First-principles data

cubic LiPtIn2 (space group Fm-3m); optB86b-vdW; electronic DOS in a window of about ±0.2 eV centered on the Fermi energy: 0.246 states/eV per atom; mean magnitude of the group velocity on the Fermi surface: 11.03 10⁵ m/s
hexagonal Ta2AlN3 (space group P-6m2), under 4 GPa; AM05; electronic DOS in a window of about ±0.2 eV centered on the Fermi energy: 0.036 states/eV per atom
Mo3N2 (space group R3m); DFT (PBEsol); electronic DOS in a window of about ±0.2 eV centered on the Fermi energy: 0.514 states/eV per atom
orthorhombic ordered PtGe0.5Si0.5 (space group Pmc21); DFT (r2SCAN); electronic DOS in a window of about ±0.2 eV centered on the Fermi energy: 0.223 states/eV per atom
Ti4CN3 (space group Pm-3m), at 7.5 GPa; DFT (PBE); electronic DOS in a window of about ±0.2 eV centered on the Fermi energy: 0.355 states/eV per atom
monoclinic Bi2Sb (space group C2/m); DFT (PBEsol) (remark: doubtful); electronic DOS in a window of about ±0.2 eV centered on the Fermi energy: 0.105 states/eV per atom
cubic Pb2CrReO6 (space group Fm-3m); DFT (PBE) (remark: doubtful); electronic DOS in a window of about ±0.2 eV centered on the Fermi energy: 0.239 states/eV per atom; spin polarization ratio near the Fermi energy: -99.71 %; largest atomic spin magnetic moment: 2.014 μB
B2 YAu; DFT (PBE); electronic DOS in a window of about ±0.2 eV centered on the Fermi energy: 0.604 states/eV per atom; mean magnitude of the group velocity on the Fermi surface: 6.057 10⁵ m/s; intraband plasma frequency ωp (isotropic average): 5.217 eV; mean ρ0 × λ over crystal directions: 12.44 10⁻¹⁶ Ω m²
WHfSSe3 (space group P3m1), on the lattice of WMoSSe3; optB88-vdW; electronic DOS in a window of about ±0.2 eV centered on the Fermi energy: 0.222 states/eV per atom
CaCu5-type LaNi5; DFT-LDA; electronic DOS in a window of about ±0.2 eV centered on the Fermi energy: 1.206 states/eV per atom; spin polarization ratio near the Fermi energy: -10.47 %; largest atomic spin magnetic moment: 0.227 μB
rhombohedral CrCo3 (space group R-3m); DFT (r2SCAN); electronic DOS in a window of about ±0.2 eV centered on the Fermi energy: 0.822 states/eV per atom; mean magnitude of the group velocity on the Fermi surface: 3.780 10⁵ m/s; spin polarization ratio near the Fermi energy: -17.63 %; largest atomic spin magnetic moment: 1.889 μB
Zn2C (space group Pnnm), on the lattice of Cu2C; DFT (r2SCAN); electronic DOS in a window of about ±0.2 eV centered on the Fermi energy: 0.072 states/eV per atom